Simulation summary

DFT (PBEsol) run on Mn2FePtNi4Pd4 (P1) finished: magnetization M = 1.20 μB per atom
DFT (PBEsol) run on BaInAs (Pnma), (001) surface, 9.5 Å film finished: mean density of states in a window of roughly ±0.2 eV centred on E_F = 0.222 states/eV per atom